Q: What does PET-OMAD-S (machine-learned potential) give for a (110)-oriented surface of tetragonal Pd<sub>5</sub>Ti<sub>3</sub> (P4/mmm, #123) (11.7 Å thick film)?
A: The surface energy per unit area is 1.6 J m-2.

Task: estimate the DFT-PBEsol result for a (110)-oriented surface of chalcopyrite AlCuS<sub>2</sub> (5.7 Å thick film) (remark: doubtful: it includes the strain energy of another functional's geometry).
Answer: surface energy per unit area 0.6 J m-2

Task: estimate the DFT (LDA) result for the (100) surface of TiO2-II (Pbcn) (9.2 Å film).
Answer: surface energy per unit area 1.7 J m-2
As measured, TiO2 (rutile, P42/mnm) has a mean surface energy of 2.2 J/m² (anhydrous surface).

Q: What does LAK give for a (010)-oriented surface of monoclinic BaCClNS (P2<sub>1</sub>/m, #11) (7.0 Å thick film) (remark: doubtful: it includes the strain energy of another functional's geometry)?
A: The surface energy per unit area is 0.4 J m-2.